| Formula | Symmetry | System | Functional | Calculated HOMO-LUMO energy gap ΔE_HL [eV] |
|---|---|---|---|---|
| triclinic K2GeSe3 | #2 | strontium dopant on a potassium site (Sr_K) (site 1 of 2), substituted fraction x = 1/12 | DFT-HSE06 | 0.000 |
| trigonal Bi2InSb3Te9 | #156 | - | rVV10 | 0.089 |